Calculated properties

Within PBEsol, the band of the O-H stretch of hydrogen-bonded OH2 bonded to Mg (one mode per cell) at the reacting site before the step Mg-O-H* + HfCl4 → Mg-O-HfCl3* + HCl (earlier: MgCp2 binds at O-H and loses Cp as CpH, then H2O replaces the grafted group's Cp with OH, releasing CpH) on SiO2(101) (α-cristobalite, 4.9 single silanols/nm²) (1.6 nm² surface cell) (remark: other bonds also changed, which the equation doesn't show) is found to have a mean length of the stretching bonds of 1.016 Å.

Within PBEsol, the band of the Ga-O stretch of OH bonded to Ga (the higher in wavenumber of 2 such; one mode per cell) at the reacting site before the step O-H* + MoO2Cl2 → O-MoO2Cl* + HCl on a-InGaZnO4 surface at a coverage of 6.9 OH/nm² (1.2 nm² surface cell) (remark: one small patch, and a learned potential made the glass) is found to have a mean length of the stretching bonds of 1.785 Å.